Calculated properties

| formula | theory | VBO (AgCuS − SrTiN2) [eV] | CBO (AgCuS − SrTiN2) [eV] |
|---|---|---|---|
| Cmcm AgCuS(010) on P4/nmm SrTiN2(001) | r2SCAN+rVV10 with HSE06 band edges | -0.723 | -1.51 |